Simulation summary

According to DD-r2SCAN + one-dimensional multiphonon theory with HSE06 coupling, an iron interstitial defect in m-hafnium(IV) oxide (spin-polarized, total moment 3 μB at charge state +1 and 2 μB at charge state 0) (remark: the carrier changes its orbital on the way; one vibration describes it poorly; from an extrapolated curve; near or past the s-wave limit, so it only shows fast capture; such values missed their lab check badly, and real capture can be far faster) has a direct multiphonon capture cross-section at 300 K (electron capture at charge +1) of 1.9e-13 cm². At the r2SCAN + one-dimensional multiphonon theory with HSE06 coupling level, the arsenic–nitrogen complex (As_N–N_i) in gallium mononitride (GaN) (spin-polarized, total moment 1 μB at charge state +2 and 0 μB at charge state +1) (remark: it has rearranged away from the named sites; one charge is never the lowest (negative U); the pair isn't bound at some charges; other routes probably dominate; depends on where the coupling is taken; such values missed their lab check badly, and real capture can be far faster) shows a direct multiphonon capture cross-section at 300 K (electron capture at charge +2) of 2.8e-18 cm².